## Hf2Ge (I4/mcm), -1% uniaxial strain along [110]
OFR2 results
atomic volume: 18.7 Å3/atom